Simulation summary

formula; symmetry; case; functional; remark; substitution energy [eV]
Ga2AsSb; R3m, no. 160; antimony-site tin (site 2 of 2), 1 out of 8; PET-OMat-S (machine-learned potential); -; 0.56
Na2LiSbO4; P-6m2, no. 187; lithium-site zinc, 1 in every 4, with -1% equibiaxial strain parallel to (0001) in the ordered crystal's frame; PBE+D3(BJ); doubtful: it includes the strain energy of another functional's geometry; -0.23